DFT results

Q: What does hybrid DFT (HSE06) give for an arsenic vacancy with N added, close to the interface between Al<sub>2</sub>O<sub>3</sub> and As-terminated GaAs(001) (interface 1 (Al<sub>2</sub>O<sub>3</sub> on the upper As-terminated GaAs(001) face), 0.7 Å into the GaAs) (remark: one site in one model; includes a wider rearrangement of the stack; the defect moves or rebonds away from this site; not checked against measurements)?
A: The passivation reaction energy relative to N<sub>2</sub> molecules, with the Fermi level at GaAs midgap (negative if exothermic) is -1.62 eV and the passivation ΔE (exothermic negative) for reaction with NH<sub>3</sub> giving off 3/2 H<sub>2</sub>, Fermi level at gap center of GaAs is -0.51 eV.

Task: estimate the HISS result for O vacancy with added N near the amorphous Al<sub>2</sub>O<sub>3</sub>/amorphous InGaZnO<sub>4</sub> interface (d<sub>int</sub> = 2.0 Å (in a-Al<sub>2</sub>O<sub>3</sub>, from interface #1)) (remark: one site in one model; a lower state of another sort isn't counted; a lower structure may be missing; the defect moves or rebonds away from this site; includes a wider rearrangement of the stack; an unsure charge correction; not checked against measurements).
Answer: reaction energy for defect passivation using N<sub>2</sub> molecules as source or sink of atoms, Fermi level at the middle of the amorphous InGaZnO<sub>4</sub> band gap (exothermic negative) 0.18 eV and passivation reaction energy with NH<sub>3</sub> as source and 3/2 H<sub>2</sub> as by-product, E<sub>F</sub> at mid-gap of amorphous InGaZnO<sub>4</sub> (negative if exothermic) 1.41 eV